Calculated properties

crystal, system, method, remark, quadrupole coupling C_Q of ¹⁷O [MHz], field-gradient asymmetry η
In-Ga-O in the amorphous phase (In:Ga at. ratio 3:1), "O atom (bonded to 3 Ga at 1.89 to 2.04 Å), undefected host, quenched structure no. 1", r²SCAN, such values missed their lab check; a learned potential made the glass, 3.25, 0.13